Task: estimate the r2SCAN+rVV10//rev-vdW-DF2 result for SiH₂* → SiH* + H* on Ir(100) (remark: not checked against measurements).
Answer: reaction energy (each species adsorbed separately) -1.97 eV